a free-standing (001) film of 6 cation layers cut from polar orthorhombic (Pca21) ZrO2, polar axis c, in-plane lattice relaxed, with areas as cut, with 1 × (OH⁻ added on the positive face and H⁺ added on the negative face) per 27 Å² cell | r2SCAN+rVV10 (remark: not checked against measurements; sensitive to the arrangement of H) | vacuum level of the positively polarized surface relative to the negatively polarized surface: 0.00 eV